{"formula": "CuInP2S6-type monolayer of CuInP2Se6", "case": "relaxed from a polar start, dipole pointing up", "xc": "r2SCAN+rVV10", "remark": "not checked against measurements; another form is lower than the polar one", "separation of the two outermost atomic planes [angstrom]": 3.50, "2D polarization P_z (+z upward, normal to the layers) [pC/m]": 3.310, "vacuum-to-vacuum electrostatic potential step (top minus bottom) [V]": 0.374}
{"formula": "TaSi₂", "sg": "P6₂22", "case": "Co atom occupying a Ta lattice site", "xc": "r2SCAN meta-GGA", "remark": "not checked against measurements; it's magnetic in only some functionals", "formation energy relative to the most stable Co site in the extreme Ta-rich limit, where a native defect has zero formation energy [eV]": 3.27, "formation energy relative to the most stable Co site in the extreme Si-rich limit, where a native defect has zero formation energy [eV]": 0.00, "E_f − E_f,min for Co sites at mid-range chemical potentials [eV]": 0.15}
{"formula": "In-La co-doped wurtzite AlN with 12.5% In and 12.5% La on the cation sites", "case": "zero stress, one Al₃₆In₆La₆N₄₈ special quasirandom structure (SQS), single-domain", "xc": "DFT-LDA", "remark": "the same calculation in r2SCAN+rVV10 missed its lab check", "piezoelectric strain constant d33 [pm/V]": 8.9, "piezoelectric strain constant d31 [pm/V]": -4.0, "piezoelectric strain constant d15 [pm/V]": -7.6, "effective piezoelectric coefficient d33,f of a clamped film along c [pm/V]": 5.85}
{"formula": "a-Si₃N₄ with 4.3 NH₂/nm² and 4.3 NH/nm²", "case": "reaction [C4H7O2]* + MoO2Cl2 → Cl* + [C4H7O2]MoO2Cl at a full inhibitor layer of butanoic acid (bound by nPrCOOH + NH2* → C4H7O2* + NH3; 4.3 per nm²), less one molecule per cell,, A = 1.16 nm² per cell", "xc": "r2SCAN+rVV10", "remark": "not checked against measurements; an unconfirmed saddle; its edge-sharing tetrahedra may be unusually reactive; one patch of a glass that a learned potential made; the slab has a lower form", "energy of the transition state with respect to the separated reactants [eV]": 0.87, "activation barrier from the adsorbed state [eV]": 1.73}